Computed values

r2SCAN meta-GGA gives tetragonal Sr₂SO (space group P4/mmm) (remark: doubtful: it includes the strain energy of another functional's geometry) an energy of formation of -2.48 eV per atom. r2SCAN meta-GGA gives tetragonal ordered SrHf₀.₅Zr₀.₅O₃ (space group I4/m) (-3% (110) biaxial strain) a volume of 13.2 Å³ per atom. PBE+D3(BJ) gives WSeTe (space group P63mc) (+1.5% biaxial strain in the (0001) plane) (remark: doubtful) a mean electronic relative permittivity of 15.12. GW (G0W0 from PBEsol) gives trigonal ScIn₂BN₄ (space group P3m1) a calculated band gap of 1.26 eV.